Calculated properties

LaNiPtSn2 [P21/m], 119Sn Mössbauer spectrum by r²SCAN -> mean isomer shift against CaSnO3 or SnO2 1.65 mm/s
Ba2SrCaAu [P4/mmm] by r²SCAN -> mean Bader charge (Ba) 0.89 e, mean Bader charge (Sr) -0.31 e, mean Bader charge (Ca) 0.65 e, mean Bader charge (Au) -2.12 e
Ca2Zr2BiSb [P4mm] by r²SCAN+rVV10 -> interband ε2 (0.5 eV) 1.1, interband ε2 (0.75 eV) 5.7, interband ε2 (1 eV) 9.8, interband ε2 (1.25 eV) 16, interband ε2 (1.5 eV) 18, interband ε2 (2 eV) 8.9
MnCoB3 [Cmcm] by r²SCAN (remark: metallic, and in good metals electrons carry most of the heat) -> bulk over shear modulus 1.51, longitudinal sound speed 8.58 km/s, transverse sound speed 5.09 km/s, mean sound speed 5.64 km/s, Debye temperature 850 K, minimum lattice thermal conductivity 2.7 W/(m K)
MgRuRhGe [F-43m] by r²SCAN -> unscreened plasma energy of free electrons 5.94 eV, lowest plasmon 19.43 eV, sunlight absorbed by an opaque piece 46 %, daylight through a 10 nm film 28 %, mean interband ε2 from 800 to 2500 nm 9.6
Ba2HoNbO6 [Fm-3m] by r²SCAN -> mean Bader basin volume (Ba) 22.9 Å³, mean Bader basin volume (Ho) 12.4 Å³, mean Bader basin volume (Nb) 8.7 Å³, mean Bader basin volume (O) 13.9 Å³
Ti3Co4Ge4 [Immm] by r²SCAN -> nearest neighbours (Co–Ge) 2.30 Å, nearest neighbours (Ti–Ge) 2.69 Å
Ag2HgSnTe2S2 [Fmm2] by r²SCAN+rVV10 -> band centre from the Fermi level (filled shells, S 3p) -3.60 eV
BaRuZnP [P4/nmm] by r²SCAN -> unscreened plasma energy of free electrons 3.79 eV, least unscreened plasma energy over polarisations 1.53 eV, lowest plasmon 10.23 eV, plasmonic quality −ε1/ε2 at 633 nm 0.18, sunlight absorbed by an opaque piece 48 %, daylight through a 10 nm film 38 %
Pb2US4 [Pbam] by r²SCAN+rVV10 -> calculated least direct gap 0.73 eV, calculated band gap with spin-orbit coupling 0.32 eV
LaRh2In [P63/mmc] by r²SCAN -> interband ε2 (0.5 eV) 85, interband ε2 (0.75 eV) 39, interband ε2 (1 eV) 30, interband ε2 (1.25 eV) 35, interband ε2 (1.5 eV) 28, interband ε2 (2 eV) 22
K2CdHfS4 [P2/m] by r²SCAN -> field gradient Vzz (Cd) 9.25 ×10²¹ V/m², field gradient's asymmetry (Cd) 0.02, field gradient Vzz (Hf) -9.55 ×10²¹ V/m², field gradient's asymmetry (Hf) 0.54, quadrupole coupling size (Hf) 778 MHz, highest NQR line (Hf) 162 MHz
Ag3Mg2PtO6 [C2/m] by r²SCAN -> elastic constant (C44) 14.3 GPa, elastic constant (C55) 14.8 GPa, elastic constant (C66) 55.5 GPa, elastic constant (C15) 0.9 GPa, elastic constant (C25) -0.1 GPa, elastic constant (C35) -0.9 GPa
Ni5Ge [Cmmm] by r²SCAN -> shear modulus 88.5 GPa, Young's modulus 233 GPa, Poisson ratio 0.32, density 9.31 g/cm³, hydrostatic bulk modulus 210 GPa, universal anisotropy index 0.77
La2Ir4CuSn3 [P-4m2] by r²SCAN -> field gradient Vzz (La) 3.88 ×10²¹ V/m², field gradient's asymmetry (La) 0.68, quadrupole coupling size (La) 19.3 MHz, highest NQR line (La) 3.93 MHz, field gradient Vzz (Cu) -1.08 ×10²¹ V/m², field gradient's asymmetry (Cu) 0.00
BiB2O4F [P32] by r²SCAN -> electrons per atom (filled shells, Bi 6s) 1.8, band centre from the valence band top (filled shells, Bi 6s) -7.75 eV, electrons per atom (filled shells, Bi 6p) 1.2, band centre from the valence band top (filled shells, Bi 6p) -3.57 eV, electrons per atom (filled shells, B 2p) 1.0, band centre from the valence band top (filled shells, B 2p) -5.59 eV
BaAgAuSe2 [Cmme] by r²SCAN+rVV10 -> distance to the next valence band 1.07 eV
Ba5GaAl5 [P-6m2] by r²SCAN -> nearest neighbours (Al–Al) 2.71 Å, nearest neighbours (Ba–Al) 3.48 Å, nearest neighbours (Ba–Ga) 3.48 Å
Zr6NbRh2 [C2/m] by r²SCAN -> elastic constant (C11) 165 GPa, elastic constant (C12) 82.9 GPa, elastic constant (C13) 91.5 GPa, elastic constant (C22) 171 GPa, elastic constant (C23) 108 GPa, elastic constant (C33) 171 GPa
Li7Sr2CuN4 [Imm2] by r²SCAN -> energy above hull 8 meV/atom, cohesive energy 3.20 eV/atom, density 2.98 g/cm³
U3Co7B2 [P63/mmc] by r²SCAN -> mean Bader basin volume (U) 17.9 Å³, mean Bader basin volume (Co) 11.2 Å³, mean Bader basin volume (B) 7.3 Å³
Sr5Ca3Mn5Ti3O24 [P1] by r²SCAN+U -> energy above hull 31 meV/atom, density 5.09 g/cm³
RaPtH3 [C2/c] by r²SCAN -> nearest neighbours (Pt–H) 1.65 Å, nearest neighbours (Ra–H) 2.78 Å
InSnF3 [Cmcm] by r²SCAN+rVV10 -> electron effective mass 0.58 electron masses